Computed values

NbB$_2$ in R$\bar{3}$m
functional: PET-OMat-S (machine-learned potential)
average volume per atom: 10 Å3/atom

cubic KOsO$_3$
functional: DFT-PBEsol
average volume per atom: 12 Å3/atom

V$_3$Nb$_3$Ge$_2$Si in P$\bar{6}$2m, at 20 GPa
functional: CHGNet 0.3.0 (machine-learned potential)
average volume per atom: 14 Å3/atom

PdNi2 in P-3m1
functional: PET-OMat-S (machine-learned potential)
average volume per atom: 12 Å3/atom

Ti$_5$Ir$_7$ in P$\bar{3}$m1
functional: SevenNet-l3i5 (machine-learned potential)
average volume per atom: 16 Å3/atom

ZrTaAl in P6$_3$/mmc
functional: mBEEF
average volume per atom: 18 Å3/atom

Cu2HgGeSTe3 in Cm
functional: DFT-PBEsol
average volume per atom: 26 Å3/atom

ZrPd$_2$CoSi$_4$ in Pm
functional: DFT-PBEsol
average volume per atom: 14 Å3/atom

Pt$_3$O$_8$ in R$\bar{3}$, +1% biaxial strain in the (0001) plane
functional: DFT-PBEsol
average volume per atom: 11 Å3/atom

NiCo$_3$Ge$_3$Si in R3
functional: DFT-r2SCAN
average volume per atom: 12 Å3/atom

LiGeBiSe$_3$ in P3m1, P3m1 order with 50% unlike pairs
functional: DFT-r2SCAN
average volume per atom: 24 Å3/atom

CsCl-type CoSi
functional: OFR2
average volume per atom: 10 Å3/atom